HSE gives NiKP₃O₉ (R3, No. 146) a calculated energy gap of 6.21 eV. HSE gives NdTlTe₂ (R3̄m, No. 166) (remark: 4f levels left out) a calculated energy gap of 0.93 eV. HSE predicts that C₂₂H₁₇As (P2₁, No. 4) has a calculated energy gap of 2.59 eV. HSE predicts that Ti₃Bi₃LaO₁₂ (Pc, No. 7) has a calculated energy gap of 3.88 eV. HSE predicts that TlAgNpSe3 (Cmcm) has a calculated energy gap of 1.52 eV. HSE gives RhCuRb₂Cl₆ (Fm3̄m, No. 225) a calculated energy gap of 1.47 eV. HSE predicts that RhInCa₂O₆ (P2₁/c, No. 14) has a calculated energy gap of 1.38 eV. r2SCAN+rVV10 predicts that C4H11GaN2S2 (P21/c) has a calculated energy gap of 4.06 eV. HSE predicts that K2MgMnCl6 (R-3m) has a calculated energy gap of 5.29 eV. HSE gives Eu₂TlSe₃ (Immm, No. 71) a calculated energy gap of 0.00 eV. HSE predicts that PuPm₂Cs₂S₆ (C2/m, No. 12) (remark: 4f levels left out) has a calculated energy gap of 2.18 eV. HSE predicts that Rb3Na2AuSb2 (R-3m) has a calculated energy gap of 1.40 eV. HSE gives GaCd₂NaS₄ (I4̄2m, No. 121) a calculated energy gap of 2.77 eV. r²SCAN gives Ca2InRh3O8 (R3m) a calculated energy gap of 0.66 eV. HSE gives RaAl(BO3)F2 (P63/m) a calculated energy gap of 7.74 eV. HSE predicts that PaNaSe₂S (Cmcm, No. 63) has a calculated energy gap of 2.21 eV. r²SCAN gives CuSrNaF₆ (P312, No. 149) a calculated energy gap of 2.30 eV. HSE predicts that SnBiNaS₃ (P2₁/m, No. 11) has a calculated energy gap of 1.86 eV. r²SCAN predicts that Ni₁₅Mn₄Sb (P4/mmm, No. 123) has a calculated energy gap of 0.00 eV. r²SCAN gives Al₂ZnCr (I4/mmm, No. 139) a calculated energy gap of 0.00 eV. HSE gives Sr8AsP3Cl4 (R-3m) a calculated energy gap of 2.09 eV. GW (G0W0@r2SCAN) predicts that PtBa₂H₆ (Cmce, No. 64) has a calculated energy gap of 3.04 eV. HSE gives V2O2(OH)3 (Cm) a calculated energy gap of 2.57 eV. HSE gives ZnGdFrSe₃ (Cmcm, No. 63) a calculated energy gap of 3.00 eV. r²SCAN predicts that ZnAg₃Ba₄ (Pmm2, No. 25) has a calculated energy gap of 0.00 eV. HSE gives CuCrTiS4 (Pnma) a calculated energy gap of 1.03 eV. HSE gives Ga₂BeS₄ (I4̄2m, No. 121) a calculated energy gap of 3.43 eV. r²SCAN predicts that NbBi₂CaO₈ (Cmmm, No. 65) has a calculated energy gap of 0.00 eV. HSE predicts that Mg3PN (P21/m) has a calculated energy gap of 2.34 eV. HSE predicts that Sr3YCrO6 (R-3c) has a calculated energy gap of 4.67 eV. HSE gives IrAg₃Cl₂F₆ (C2/m, No. 12) a calculated energy gap of 0.38 eV. r²SCAN predicts that ReBa₂RbN₄ (P2₁, No. 4) has a calculated energy gap of 3.04 eV.